Calculated properties

When Tl₂PbUBr₈ (space group No. 2) is calculated with r²SCAN+U, the me* at 8° from b is 24 m₀.

When B-gadolinium oxide is calculated with r2SCAN, the electron effective mass along the b axis is 1.1 m₀, the electron effective mass along a direction 6° from [001] is 1.1 m₀ and the electron eff. mass (6° off the (100) normal) is 5.2 m₀.

When Rb2AgEuF6 (space group P-1) is calculated with r2SCAN, the electron m* at 11° relative to [101] is 8.0 m₀, the electron m* at 22° relative to [111̄] is 10 m₀ and the electron m* at 13° relative to [11̄1̄] is 12 m₀.

We ran r²SCAN+rVV10 on C6H12N2O4 (space group P21) and found that its me* at 2° from a is 1.4 m₀, its electron effective mass along the b axis is 6.4 m₀ and its electron m* at 2° relative to the a–b plane normal is 17 m₀.